Formula; System; Theory; Remark; Isotropic ¹¹B hyperfine coupling a [MHz]; Axial ¹¹B hyperfine coupling b (A∥ = a + 2b) [MHz]; Net spin on the atom (in its Voronoi cell) [electrons]
zincblende BN; Si incorporated on the B sublattice next to O incorporated on the N sublattice, charge +1, spin 1/2, about Cs symmetry, nucleus: B with 4 N at 1.55 to 1.57 Å, 2.39 Å from the atom with the most spin, mean of 2 alike; DD-PBE0 on HSE06 geometries; this charge is never the stable one; 16.7; 1.90; 0.020